Calculated properties

1. AsB2In4N4P [Cm, No. 8]: r2SCAN meta-GGA average In-site bond length (3 nearest neighbors) 2.200 Å